Simulation summary

PBE0 predicts that K2PbI4 in C2/m has a calculated Eg of 3.90 eV.
LDA predicts that zinc blende InP in F-43m, no. 216 has a calculated Eg of 0.33 eV. In the lab, InP (F-43m) shows a band gap of 1.29 eV (298 K).
HISS predicts that BaSrCd4In2Ga2 in Amm2 has a near-Fermi-level density of states (DOS, window half-width ≈ 0.2 eV) of 0.345 states/eV per atom.
HSE06 gives K2Na2Mg3ZnP4 in Fmm2, no. 42 a calculated Eg of 1.98 eV.